Simulation summary

Within DFT-LDA, the noncentrosymmetric orthorhombic Pca2₁ polymorph of HfO<sub>2</sub> ((111) film at 0% biaxial strain) (remark: not checked against measurements) is found to have an a-axis length of 5.183 Å, a b-axis length of 4.977 Å and a unit-cell edge c of 4.997 Å. Yb-doped rocksalt GaN with 8.33% of the cation sites substituted (stress-free, one quasi-random Ga44Yb4N48 cell) was studied in r2SCAN meta-GGA (remark: not checked against measurements), where its a-axis length equals 4.279 Å. Li/V co-doped zinc-blende AlN (16.7% Li and 16.7% V, as fractions of cation sites) (stress-free, one quasi-random Al32Li8V8N48 cell) was studied in r2SCAN meta-GGA (remark: not checked against measurements; an electronic state is unsure), where its a-axis length equals 4.409 Å. Dy-doped rocksalt AlN with 8.33% of the cation sites substituted (stress-free, one quasi-random Al44Dy4N48 cell) was studied in r2SCAN meta-GGA (remark: not checked against measurements), where its a-axis length equals 4.142 Å. vacancy-compensated Lu-doped Pca2₁ HfO<sub>2</sub>, Lu on 6.25% of cation sites and vacancies on 1.56% of O sites ((001) film at 0% biaxial strain, one quasi-random Hf30Lu2O63 cell) was studied in GGA-PBEsol (remark: not checked against measurements), where its a-axis length equals 5.236 Å, its b-axis length equals 5.028 Å and its unit-cell edge c equals 5.066 Å. the polar Pca2₁ phase of ZrO<sub>2</sub> with 3.12 cat.% Y and 3.12 cat.% V (stress-free, one quasi-random Zr30YVO64 cell) was studied in GGA-PBEsol (remark: not checked against measurements), where its a-axis length equals 5.276 Å, its b-axis length equals 5.051 Å and its unit-cell edge c equals 5.076 Å. wurtzite ZnO with Mg on 33.3% of the cation sites ((0001) film at +3% biaxial strain, one quasi-random Zn32Mg16O48 cell) was studied in DFT-LDA (remark: not checked against measurements), where its a-axis length equals 3.301 Å and its unit-cell edge c equals 4.917 Å. wurtzite AlN with Mg on 8.33% of the cation sites and Si on 8.33% of the cation sites ((0001) film at 0% biaxial strain, one quasi-random Al40Mg4Si4N48 cell) was studied in r2SCAN+rVV10 (remark: not checked against measurements), where its a-axis length equals 3.109 Å and its unit-cell edge c equals 4.983 Å. D022 titanium trialuminide [I4/mmm] was studied in GGA-PBEsol, where its unit cell dimension a equals 3.816 Å and its unit-cell edge length c equals 8.550 Å. In experiments on it, a = 3.85, c = 8.59 Å (D0_22). Within GGA-PBEsol, rutile TiO<sub>2</sub> with 1 Ti replaced by Al and 1 by Ta in a supercell of 8 formula units (lowest arrangement found, (110) film clamped to the lattice of IrO2, space group Cm, the ideal rutile cell's axes a ≤ b) (remark: not checked against measurements; for one orientation of the dopants) is found to have a unit-cell dimension a of 4.495 Å, a cell length b of 4.495 Å, a cell parameter along the c axis of 3.154 Å, a cell volume divided by the number of formula units of 31.87 Å3 and a largest deviation of α, β or γ from 90° of 0.3 deg. Within DFT-LDA, layered hexagonal (held flat) AlN with Mg on 8.33% of the cation sites and Ti on 8.33% of the cation sites (clamped to the wurtzite phase's (0001) plane at 0% biaxial strain, one quasi-random Al40Mg4Ti4N48 cell) (remark: not checked against measurements) is found to have an a-axis length of 3.131 Å and a unit-cell edge c of 4.352 Å. AlN, layered hexagonal, buckling suppressed by constraint, cation-site dopants Zn (8.33%) and Si (8.33%) (clamped to the wurtzite phase's (0001) plane at 0% biaxial strain, one quasi-random Al40Zn4Si4N48 cell) was studied in DFT-LDA (remark: not checked against measurements), where its a-axis length equals 3.084 Å and its unit-cell edge c equals 4.418 Å. Within RPBE, L12 Ga<sub>3</sub>Lu is found to have a unit cell dimension a of 4.2672 Å. Measurements on it find a = 4.19 Å (Cu3Au type). Within DFT-LDA, a rutile-based superlattice of TiO<sub>2</sub> and GeO<sub>2</sub> layered parallel to the (100) plane (3 and 1 cation planes in turn, stress-free, space group P2/m, the ideal rutile cell's axes) (remark: not checked against measurements) is found to have a unit-cell dimension a of 4.523 Å, a cell length b of 4.517 Å, a cell parameter along the c axis of 2.898 Å, a cell volume divided by the number of formula units of 29.61 Å3 and a largest deviation of α, β or γ from 90° of 0.2 deg. Within GGA-PBEsol, Pca2_1 Hf<sub>0.5</sub>Zr<sub>0.5</sub>O<sub>2</sub>:(Y,Gd) with 6.25% Y and 6.25% Gd on the cation sublattice and 3.12% charge-compensating V_O on the O sublattice (stress-free, one quasi-random Hf14Zr14Y2Gd2O62 cell) (remark: not checked against measurements) is found to have an a-axis length of 5.254 Å, a b-axis length of 5.076 Å and a unit-cell edge c of 5.123 Å. Zn and Zr co-doped wurtzite AlN (8.33% and 8.33% of cation sites, respectively) ((0001) film at +2% biaxial strain, one quasi-random Al40Zn4Zr4N48 cell) was studied in DFT-LDA (remark: not checked against measurements), where its a-axis length equals 3.209 Å and its unit-cell edge c equals 4.890 Å. Within DFT-LDA, Zn and Si co-doped wurtzite AlN (16.7% and 16.7% of cation sites, respectively) ((0001) film at -2% biaxial strain, one quasi-random Al32Zn8Si8N48 cell) (remark: not checked against measurements) is found to have an a-axis length of 3.018 Å and a unit-cell edge c of 5.024 Å. Within r2SCAN+rVV10, Mg and Hf co-doped wurtzite AlN (8.33% and 8.33% of cation sites, respectively) ((0001) film at +1% biaxial strain, one quasi-random Al40Mg4Hf4N48 cell) (remark: not checked against measurements) is found to have an a-axis length of 3.203 Å and a unit-cell edge c of 4.959 Å. perovskite-type BaTiO<sub>3</sub> ((110) film at +2% biaxial strain, space group Cm, pseudocubic axes a ≤ b) was studied in DFT-LDA (remark: not checked against measurements), where its unit-cell dimension a equals 3.968 Å, its cell length b equals 3.969 Å, its cell parameter along the c axis equals 4.027 Å, its cell volume divided by the number of formula units equals 63.39 Å3, its average bond angle at anions shared by neighboring octahedra equals 171.9 deg and its largest deviation of α, β or γ from 90° equals 1.7 deg. Al-doped, O-deficient Pca2_1 ZrO<sub>2</sub> with Al on 6.25% of cation sites and O vacancies on 1.56% (charge-compensating) plus 1.56% (uncompensated) of the O sites (stress-free, one quasi-random Zr30Al2O62 cell) was studied in r2SCAN+rVV10 (remark: not checked against measurements), where its a-axis length equals 5.246 Å, its b-axis length equals 5.037 Å and its unit-cell edge c equals 5.057 Å. Within GGA-PBEsol, In and Gd co-doped wurtzite AlN (16.7% and 16.7% of cation sites, respectively) (stress-free, one quasi-random Al32In8Gd8N48 cell) (remark: not checked against measurements) is found to have an a-axis length of 3.298 Å and a unit-cell edge c of 5.233 Å. Within GGA-PBEsol, rock salt scandium monoarsenide is found to have a unit cell dimension a of 5.410 Å. Experimentally, it has a = 5.46 Å (NaCl type). Within r2SCAN meta-GGA, rock salt Ga0.75Sc0.25N with compensating vacancies on 4.17% of the cation sites and compensating vacancies on 4.17% of the N sites (stress-free, one quasi-random Ga34Sc12N46 cell) is found to have an a-axis length of 4.340 Å. rutile TiO2 ((111) film at +0.5% biaxial strain, space group C2, the ideal rutile cell's axes a ≤ b) was studied in GGA-PBEsol (remark: not checked against measurements; its symmetry isn't settled), where its unit-cell dimension a equals 4.609 Å, its cell length b equals 4.609 Å, its cell parameter along the c axis equals 2.939 Å, its cell volume divided by the number of formula units equals 31.22 Å3 and its largest deviation of α, β or γ from 90° equals 0.3 deg.